Q: What does r2SCAN meta-GGA give for Cu4ScS4 (I-42m)?
A: The formation energy from the elements is -0.69 eV atom⁻¹.

Q: What does r2SCAN+rVV10 give for HgGa₂Se₂S₂ (C2)?
A: The formation energy from the elements is -0.63 eV atom⁻¹.

Task: estimate the r2SCAN meta-GGA result for TlSnF7 (P21/c).
Answer: formation energy from the elements -2.39 eV atom⁻¹

Q: What does r2SCAN meta-GGA give for YMnCoB₂ (I-4m2)?
A: The formation energy from the elements is -0.43 eV atom⁻¹.

Q: What does r2SCAN+rVV10 give for Cs₂AgICl₄ (Imma)?
A: The formation energy from the elements is -1.31 eV atom⁻¹.

Task: estimate the r2SCAN meta-GGA result for CaYPtCu (F-43m).
Answer: formation energy from the elements -0.64 eV atom⁻¹

Q: What does r2SCAN meta-GGA give for Tl₂ZrW₃O₁₂ (R-3m)?
A: The formation energy from the elements is -2.33 eV atom⁻¹.

Task: estimate the r2SCAN+rVV10 result for Rb3AcTh2Te6 (C2/m).
Answer: formation energy from the elements -1.49 eV atom⁻¹

Task: estimate the r2SCAN+U result for Li₄MnFe₃(BO₃)₄ (P1).
Answer: formation energy from the elements -2.29 eV atom⁻¹

Task: estimate the r2SCAN+rVV10 result for NaSn₂SbCl₈ (P2/m).
Answer: formation energy from the elements -1.27 eV atom⁻¹

Q: What does r2SCAN meta-GGA give for HfSnS2 (R-3m)?
A: The formation energy from the elements is -1.21 eV atom⁻¹.

Q: What does r2SCAN meta-GGA give for Hf₄CoAg (P4/mmm)?
A: The formation energy from the elements is -0.17 eV atom⁻¹.

Q: What does r2SCAN+rVV10 give for Tl₃CrU₂S₆ (C2/m)?
A: The formation energy from the elements is -1.14 eV atom⁻¹.

Task: estimate the r2SCAN meta-GGA result for LaPtZn₃ (Cmcm).
Answer: formation energy from the elements -0.64 eV atom⁻¹

Q: What does r2SCAN+rVV10 give for Sn₄SiS₆ (Cc)?
A: The formation energy from the elements is -0.48 eV atom⁻¹.

Task: estimate the r2SCAN+rVV10 result for K₂TiTe₂Se (P-1).
Answer: formation energy from the elements -1.19 eV atom⁻¹

Task: estimate the r2SCAN+U+rVV10 result for RbCo₂SbCl₈ (R-3).
Answer: formation energy from the elements -1.19 eV atom⁻¹

Task: estimate the r2SCAN+rVV10 result for Sr₃GeH₂ (Cmcm).
Answer: formation energy from the elements -0.62 eV atom⁻¹

Task: estimate the r2SCAN meta-GGA result for Y2Ta2C3 (C2/m).
Answer: formation energy from the elements -0.61 eV atom⁻¹

Q: What does r2SCAN+rVV10 give for TlLaMgBr₆ (P-31c)?
A: The formation energy from the elements is -1.74 eV atom⁻¹.

Q: What does r2SCAN meta-GGA give for Rh₂NbSn (I4/mmm)?
A: The formation energy from the elements is -0.50 eV atom⁻¹.

Task: estimate the r2SCAN meta-GGA result for Na₃Pa₂TaN₆ (C2/m).
Answer: formation energy from the elements -1.30 eV atom⁻¹

Q: What does r2SCAN meta-GGA give for Mg2NbNi3Sb3 (Cc)?
A: The formation energy from the elements is -0.49 eV atom⁻¹.

Q: What does r2SCAN meta-GGA give for MnFeCo₂ (P4/mmm)?
A: The formation energy from the elements is -0.20 eV atom⁻¹.